{"formula": "C diffusion along the Σ3 (111)[1-10] symmetric tilt grain boundary in bcc Mo", "xc": "GGA-PBEsol", "remark": "the same calculation in r2SCAN missed its lab check", "energy of C in the substitutional position above its ground-state configuration there [eV]": 1.17, "interstitial C energy relative to the most stable C site there [eV]": 0.00}
{"formula": "diffusion of C along the (11-24)[1-100] symmetric tilt GB in hcp Ru", "xc": "GGA-PBEsol", "remark": "the same calculation in r2SCAN missed its lab check", "energy of C in the substitutional position above its ground-state configuration there [eV]": 1.22, "interstitial C energy relative to the most stable C site there [eV]": 0.00}